Calculated properties

r2SCANh run on ordered Mg0.75Zn0.25S (space group P-43m) finished: theoretical lowest direct bandgap = 4.21 eV, crystal density = 2.53 g/cm³, signed distance to the hull of all other phases (positive above) = 35 meV atom⁻¹